Calculated properties

compound; symmetry; functional; result; experiment
Ag3TaS3Te; R3m; PET-MAD-S 1.6 (machine-learned potential); "shear modulus (Hill average) 11.83 GPa; Young's modulus (Hill average) 29.75 GPa; elastic constant C11 48.39 GPa; elastic constant C12 16.96 GPa; elastic constant C13 11.45 GPa; elastic constant C33 22.72 GPa"; -
Ag2 Cd1 Ge1 Se4; No. 82; GGA-PBEsol; "shear modulus (Hill average) 14.69 GPa; Young's modulus (Hill average) 40.53 GPa; elastic constant C11 68.87 GPa; elastic constant C12 50.02 GPa; elastic constant C13 50.08 GPa; elastic constant C33 66.03 GPa"; -
As1 Cl1 Mg4 Se2; No. 139; PBE0; "shear modulus (Hill average) 34.06 GPa; Young's modulus (Hill average) 84.51 GPa; elastic constant C11 114.4 GPa; elastic constant C12 49.31 GPa; elastic constant C13 34.20 GPa; elastic constant C33 58.93 GPa"; -
beta-lead(II) fluoride; -; GGA-PBEsol; "shear modulus (Hill average) 24.15 GPa; Young's modulus (Hill average) 65.60 GPa; elastic constant C11 113.1 GPa; elastic constant C12 59.37 GPa; elastic constant C44 22.48 GPa"; shear modulus 22.97 GPa (fluorite, single crystal, 300 K, Hill average of single-crystal constants, ultrasonic pulse), Young's modulus 60.6 GPa (β), C11 88.8 GPa (cubic, single crystal, 300 K), C12 47.2 GPa (fluorite, single crystal), C44 24.54 GPa (cubic, single crystal, 300 K)
Cu1 La2 Os1 Si6; No. 38; PET-OMAD-S (machine-learned potential); "shear modulus (Hill average) 42.26 GPa; Young's modulus (Hill average) 112.0 GPa; highest zone-centre vibration of the computed cell 391.8 cm⁻¹; energy of mixing from LaCuSi3 and LaOsSi3 in the I4mm structure -30.49 meV/atom; Poisson's ratio (Hill average) 0.325; longitudinal speed of sound in a polycrystal 4.943 km/s"; -
As4 Ga2 In3 P1; No. 160; PET-OMAD-S (machine-learned potential); "shear modulus (Hill average) 29.39 GPa; Young's modulus (Hill average) 75.61 GPa; elastic constant C11 103.1 GPa; elastic constant C12 38.29 GPa; elastic constant C13 33.00 GPa; elastic constant C33 116.3 GPa"; -
ZrIrGe; P-62m; MACE-MPA-0 (machine-learned potential); "shear modulus (Hill average) 86.18 GPa; Young's modulus (Hill average) 225.9 GPa; elastic constant C11 320.8 GPa; elastic constant C12 160.4 GPa; elastic constant C13 148.6 GPa; elastic constant C33 248.8 GPa"; -
Ba2ScHfO6; Fm-3m; SevenNet-l3i5 (machine-learned potential); "shear modulus (Hill average) 68.33 GPa; Young's modulus (Hill average) 175.8 GPa; elastic constant C11 242.7 GPa; elastic constant C12 84.82 GPa; elastic constant C44 62.06 GPa; Poisson's ratio (Hill average) 0.287"; -